Calculated properties

C8H8O4Zn in P-1, #2
functional: r2SCAN+rVV10 shifted to the HSE06 gap
direct absorption onset at α = 1 μm⁻¹: 5.64 eV
calculated energy difference ΔE (absorption onset minus band gap): 0.00 eV
direct absorption onset at α = 10 μm⁻¹: 5.91 eV
direct optical absorption coefficient α at λ = 589 nm: 0.00 per μm
theoretical maximum power conversion efficiency of a 0.5 μm thick solar cell from direct absorption: 0.0 %

K2RhO2F in P-3m1
functional: r2SCAN shifted to the HSE06 gap
direct absorption onset at α = 1 μm⁻¹: 3.69 eV
calculated energy difference ΔE (absorption onset minus band gap): 0.46 eV
direct absorption onset at α = 10 μm⁻¹: 3.69 eV
direct optical absorption coefficient α at λ = 589 nm: 0.00 per μm
theoretical maximum power conversion efficiency of a 0.5 μm thick solar cell from direct absorption: 0.5 %

Ag2CoPdF6 in P-1
functional: r2SCAN+U shifted to the HSE06 gap
direct absorption onset at α = 1 μm⁻¹: 2.97 eV
calculated energy difference ΔE (absorption onset minus band gap): 0.10 eV
direct absorption onset at α = 10 μm⁻¹: 3.17 eV
direct optical absorption coefficient α at λ = 589 nm: 0.00 per μm
theoretical maximum power conversion efficiency of a 0.5 μm thick solar cell from direct absorption: 4.9 %

SrZnNiF6 in P-31c, #163
functional: r2SCAN+U shifted to the HSE06 gap
direct absorption onset at α = 1 μm⁻¹: 6.54 eV
calculated energy difference ΔE (absorption onset minus band gap): 0.19 eV
direct absorption onset at α = 10 μm⁻¹: 8.24 eV
direct optical absorption coefficient α at λ = 589 nm: 0.00 per μm
theoretical maximum power conversion efficiency of a 0.5 μm thick solar cell from direct absorption: 0.0 %

Li4GeV2SiO10 in P-4m2, #115
functional: r2SCAN+U shifted to the HSE06 gap
direct absorption onset at α = 1 μm⁻¹: 4.03 eV
calculated energy difference ΔE (absorption onset minus band gap): 0.20 eV
direct absorption onset at α = 10 μm⁻¹: 6.43 eV
direct optical absorption coefficient α at λ = 589 nm: 0.00 per μm
theoretical maximum power conversion efficiency of a 0.5 μm thick solar cell from direct absorption: 0.0 %

Cs3LaBi2S6 in C2/m, #12
functional: r2SCAN+rVV10 shifted to the HSE06 gap
direct absorption onset at α = 1 μm⁻¹: 3.28 eV
calculated energy difference ΔE (absorption onset minus band gap): 0.42 eV
direct absorption onset at α = 10 μm⁻¹: 3.39 eV
direct optical absorption coefficient α at λ = 589 nm: 0.00 per μm
theoretical maximum power conversion efficiency of a 0.5 μm thick solar cell from direct absorption: 2.5 %

CrOF in Cmcm, #63
functional: r2SCAN+U+rVV10 shifted to the HSE06 gap
direct absorption onset at α = 1 μm⁻¹: 4.10 eV
calculated energy difference ΔE (absorption onset minus band gap): 0.01 eV
direct absorption onset at α = 10 μm⁻¹: 4.87 eV
direct optical absorption coefficient α at λ = 589 nm: 0.00 per μm
theoretical maximum power conversion efficiency of a 0.5 μm thick solar cell from direct absorption: 0.0 %

CaPtCl6 in C2/c, #15
functional: r2SCAN+rVV10 shifted to the HSE06 gap
direct absorption onset at α = 1 μm⁻¹: 3.42 eV
calculated energy difference ΔE (absorption onset minus band gap): 0.13 eV
direct absorption onset at α = 10 μm⁻¹: 3.59 eV
direct optical absorption coefficient α at λ = 589 nm: 0.00 per μm
theoretical maximum power conversion efficiency of a 0.5 μm thick solar cell from direct absorption: 1.7 %

CsCaCrF6 in Imma, #74
functional: r2SCAN+U shifted to the HSE06 gap
direct absorption onset at α = 1 μm⁻¹: 6.95 eV
calculated energy difference ΔE (absorption onset minus band gap): 1.54 eV
direct absorption onset at α = 10 μm⁻¹: 6.99 eV
direct optical absorption coefficient α at λ = 589 nm: 0.00 per μm
theoretical maximum power conversion efficiency of a 0.5 μm thick solar cell from direct absorption: 0.0 %

BiMnO(AsO4) in P-1
functional: r2SCAN+U shifted to the HSE06 gap
direct absorption onset at α = 1 μm⁻¹: 3.63 eV
calculated energy difference ΔE (absorption onset minus band gap): 0.01 eV
direct absorption onset at α = 10 μm⁻¹: 4.85 eV
direct optical absorption coefficient α at λ = 589 nm: 0.00 per μm
theoretical maximum power conversion efficiency of a 0.5 μm thick solar cell from direct absorption: 0.7 %

CaMgBe2H8 in P-3
functional: r2SCAN shifted to the HSE06 gap
direct absorption onset at α = 1 μm⁻¹: 5.52 eV
calculated energy difference ΔE (absorption onset minus band gap): 0.33 eV
direct absorption onset at α = 10 μm⁻¹: 5.58 eV
direct optical absorption coefficient α at λ = 589 nm: 0.00 per μm
theoretical maximum power conversion efficiency of a 0.5 μm thick solar cell from direct absorption: 0.0 %

Ba3ZnSb2O9 in P63/mmc, #194
functional: r2SCAN shifted to the HSE06 gap
direct absorption onset at α = 1 μm⁻¹: 4.50 eV
calculated energy difference ΔE (absorption onset minus band gap): 0.37 eV
direct absorption onset at α = 10 μm⁻¹: 5.25 eV
direct optical absorption coefficient α at λ = 589 nm: 0.00 per μm
theoretical maximum power conversion efficiency of a 0.5 μm thick solar cell from direct absorption: 0.0 %